antimony selenide, 2D sheet by PBEsol → CBM depth below vacuum 4.45 eV
Ga2Al3Sb5 (Cm), (010) slab, 6.6-Å-thick slab by PBE → CBM depth below vacuum 4.69 eV
Li4C2PN3 (Amm2), (110) surface, 4.0 Å film by PBE → CBM depth below vacuum 1.61 eV
Sn2Si3C4Ge (P3m1), (11-20) slab, 3.4-Å-thick slab by revPBE → CBM depth below vacuum 3.60 eV
Ta2O5 (Pmmn), (010) surface, 19.7 Å film by revPBE → CBM depth below vacuum 4.31 eV; vs experimental value: Ta2O5 (phase not stated): electron affinity 3.3 eV
SiSn (F-43m), (110) surface, 10.6 Å film, hydrogen-capped by LAK → CBM depth below vacuum 3.13 eV
InAlAsSb (R3m), (11-20) slab, 6.5-Å-thick slab by PBEsol → CBM depth below vacuum 4.85 eV
In4AlP2As3 (C2), (100) slab, 14.0-Å-thick slab by SCAN → CBM depth below vacuum 3.49 eV
In2CO (R3m), (11-20) slab, 3.7-Å-thick slab by WC → CBM depth below vacuum 4.53 eV
InGaS2, neutral In vacancy in a sheet, 36-atom cell by HSE06 (remark: doubtful) → CBM depth below vacuum 6.11 eV
β-cesium chloride, (001) slab, 13.8-Å-thick slab by PBEsol+D3(BJ) → CBM depth below vacuum 1.01 eV
SiGe (Ama2), (100) slab, 9.8 Å film with H-terminated surfaces by HSE06@PBE → CBM depth below vacuum 3.23 eV
Ba2CdAs2 (Cmc21), (100) slab, 9.1-Å-thick slab by PBEsol → CBM depth below vacuum 2.93 eV
Zn5SeTe4 (R3m), (11-20) surface, 4.2 Å film by PBEsol → CBM depth below vacuum 3.05 eV
PtPdSe2S2 (P21/c), (001) slab, 5.6-Å-thick slab by PBE → CBM depth below vacuum 4.45 eV
Pb3SSeTe (I4mm), (100) slab, 4.4-Å-thick slab by PBE → CBM depth below vacuum 3.49 eV